Simulation summary

r2SCAN+rVV10 run on CdSe4Zn3 (space group P-4m2), neutral Se monovacancy, 2g position, fractional coordinates 0, 0.5, 0.14, Se-rich chemical potential finished: energy of formation = 2.93 eV
r2SCAN run on SrNb4O6 (space group P4/mmm), neutral Sr vacancy, Sr-rich finished: energy of formation = 2.93 eV
r2SCAN run on infinite-layer CuO2Sr, neutral Sr monovacancy, Sr-rich finished: energy of formation = 7.80 eV
r2SCAN run on CuGeInS4 (space group I-4), neutral S monovacancy, S-rich finished: energy of formation = 1.83 eV
r2SCAN run on NbAs (space group I41md), neutral As vacancy, As-rich finished: energy of formation = 4.35 eV
r2SCAN run on MgSe4Zn3 (space group P-43m), neutral Se monovacancy, Se-rich finished: energy of formation = 3.97 eV
r2SCAN run on B3C2Y2 (space group Cmmm), neutral Y monovacancy, Y-rich finished: energy of formation = 4.38 eV
r2SCAN run on Zr3CoRu2 (space group P4/mmm), neutral Co vacancy, Co-rich finished: energy of formation = 1.45 eV
r2SCAN run on Ba2IrO4 (space group I4/mmm), neutral O monovacancy, O-rich chemical potential, lattice site 4c, frac. coords. [0, 0.5, 0] finished: energy of formation = 3.23 eV
r2SCAN run on Co2Ga2Ge (space group P-3m1), neutral Ge vacancy, Ge-rich (remark: ends as Co on Ge's site beside a vacancy of Co) finished: energy of formation = 1.21 eV
r2SCAN run on Ge3O8Zn2 (space group P4332), neutral Ge monovacancy, Ge-rich finished: energy of formation = 9.75 eV
r2SCAN run on SrAl12O19 (space group P63/mmc), neutral O vacancy, site 4e at 0 0 0.15, O-rich finished: energy of formation = 6.97 eV